Simulation summary

Compound	Space group	Case	Method	Remark	Surface energy [J/m²]
D019 Ti<sub>3</sub>In	No. 194	(0001) surface, 9.5 Å film	revPBE	doubtful: it includes the strain energy of another functional's geometry	1.6
TiMoNi4	C2/m	(110) surface, 7.5 Å film	PET-OMat-S (machine-learned potential)	-	2.6
orthorhombic TiTaAl<sub>2</sub>	No. 47	(110) surface, 9.3 Å film	PBEsol	-	2.0
B20-type rhodium monogermanide	-	(001) surface, 4.9 Å film	r2SCAN	doubtful: it includes the strain energy of another functional's geometry	1.1
rammelsbergite (nickel diarsenide)	No. 58	(100) surface, 9.3 Å film	PBE	-	1.2
hexagonal Ni<sub>2</sub>SeS	No. 187	(11-20) surface, 7.1 Å film	PBE	-	0.2
rhombohedral MgCdTe<sub>2</sub>	No. 160	(11-20) surface, 7.0 Å film	CHGNet 0.3.0 (machine-learned potential)	-	0.1
trigonal In<sub>3</sub>PAs<sub>2</sub>	No. 156	(11-20) surface, 6.4 Å film	PBEsol	-	0.6
orthorhombic Nb<sub>2</sub>MoN<sub>3</sub>	No. 63	(100) surface, 8.8 Å film	PET-MAD-S 1.6 (machine-learned potential)	-	2.3
WGeSi	I4mm	(100) surface, 9.8 Å film	PBEsol	-	2.6
orthorhombic Nb<sub>2</sub>AsP	No. 44	(010) surface, 8.6 Å film	PBE	-	2.5
rhombohedral Zr<sub>3</sub>CN	No. 148	(0001) surface, 5.3 Å film	PET-OMat-S (machine-learned potential)	-	2.6
MnP-type chromium(III) phosphide	No. 62	(001) surface, 8.9 Å film	PBE	doubtful	2.3
hexagonal diplatinum silicide	-	(10-10) surface, 11.2 Å film	PBEsol	doubtful: the cells may differ in a second way, such as a distortion that only some of them made, so their differences needn't come from the stated change	1.7
M'-type yttrium orthotantalate	-	(010) surface, 11.1 Å film	PBE	-	0.6
trigonal In<sub>2</sub>CS	No. 156	(11-20) surface, 3.8 Å film	PBEsol	-	0.7